Calculations on an adsorbed tantalum cluster of 6 atoms on the clean Ti-terminated TiN(111) surface (no chemical reaction with the support) with RPBE (remark: the same calculation in r2SCAN+rVV10 missed its lab check; a larger cell may hold a lower, longer shape; the slab's magnetism may be an artefact) yield an energy of the heaped or upright form less the flat-lying form of -0.42 eV.
Calculations on a 6-atom Ir cluster on α-cristobalite SiO2(101) with 2.4 OSiMe3 and 2.4 OH per nm² (unreacted with the surface) with r2SCAN+rVV10 (remark: this method missed its lab check; may include a change of the surface itself; an atom lies within the surface; rests on an intact structure that is metastable against reacting with the surface; the program warned about an electronic state; the flat form isn't level) yield an energy of the heaped or upright form less the flat-lying form of -1.17 eV.